First-principles data

[LAK on r2SCAN geometries] R3m phase of InGaZnO4 with titanium impurities occupying 6.25% of the zinc lattice sites (7.7×10²⁰ per cm³), crystal with Ga and Zn in separate layers, periodic array of neutral dopants, at the undoped r2SCAN lattice, no spin-orbit coupling (remark: not checked against measurements): mean energy of the fourth-lowest Ti d level in the conduction band (above the valence band edge) = 5.45 eV, bottom of the fourth-lowest Ti d level in the conduction band (above the valence band edge) = 5.24 eV, top of the fourth-lowest Ti d level in the conduction band (above the valence band edge) = 5.76 eV, filling of the fourth-lowest Ti d level in the conduction band = 0.0 %, share on Ti of the fourth-lowest Ti d level in the conduction band = 35 %